Crystal  Space group  Theory  Result
Ru(NH3)2(NO)Cl3  P21/c  HSE06  theoretical direct gap Eg^dir 3.45 eV; theoretical band gap with SOC 3.44 eV
SrCa4Se5  C2/m  r2SCAN+rVV10  single-crystal elastic constant C46 -8.8 GPa
C26H30Cu2N4O10  P-1  r2SCAN+rVV10  theoretical direct gap Eg^dir 1.50 eV
Ti2AgGa3 intermetallic  Imm2  r2SCAN  ε′(633 nm) 5.2; imaginary permittivity ε″ at 633 nm 17
Zr5Ru3 intermetallic  P4/mmm  r2SCAN  L* 79; CIELAB a* -1; b* value -1; CIELAB chroma C* 2
cesium copper nickel fluoride Cs2CuNi3F12  R-3m  r2SCAN+U  Cu magnetic moment -1.18 μ_B; Ni magnetic moment 1.50 μ_B
sodium thallium manganese chloride NaTl3Mn2Cl9  P-3m1  HSE06  maximum absolute local magnetic moment on Mn (atomic-sphere integration) 4.17 μ_B
cesium gallium bismuth hydride CsGaBiH  P3m1  r2SCAN+rVV10  hole effective mass in the ab plane 0.25 m_e; effective mass of holes in the c direction 8.5 m_e
magnesium iron tin oxide MgFeSnO4  Imma  HSE06  maximum absolute local magnetic moment on Fe (atomic-sphere integration) 3.48 μ_B
Cr3C  Pnma  r2SCAN  elastic shear modulus 149 GPa; Young's modulus E 356 GPa; Poisson's ratio 0.19; ρ 7.16 g/cm³; K 184 GPa; elastic anisotropy (universal index) 0.58
Cs2SO4  Pnma  r2SCAN  single-crystal elastic constant C44 13.6 GPa; single-crystal elastic constant C55 13.6 GPa; single-crystal elastic constant C66 13.7 GPa
Zr3Pd4Cu2 intermetallic  C2/m  r2SCAN  ε′(633 nm) 9.4; imaginary permittivity ε″ at 633 nm 19